First-principles data

compound  system  theory  remark  thermodynamic energy threshold E_thr at 0 K [eV]
F⁺ fragment ion production via e⁻ + C₂F₂ → C₂F + F⁺ + 2e⁻ in the gas phase  parent molecule: difluoroacetylene  ωB97M-V//ωB97X-D3(BJ)  -  22.78
dissociative electron attachment to gas-phase CF₂ICF₂I yielding F⁻ and CF₂ICFI  parent molecule: tetrafluoro-1,2-diiodoethane  r2SCAN-D4//ωB97X-D3(BJ)  not checked against measurements  1.36